First-principles data

| formula | space group | functional | volume [Å³/atom] |
|---|---|---|---|
| BiSb₃Te₆ | P2₁/m, #11 | r2SCAN+rVV10 | 34.1 |
| PbSi2O6 | P42/mnm | r2SCAN+rVV10 | 9.6 |
| HgAl₂GeSb₄ | I4̄, #82 | DFT-r2SCAN | 30.5 |
| Mg₂AgB₂ | R3̄m, #166 | DFT-r2SCAN | 13.2 |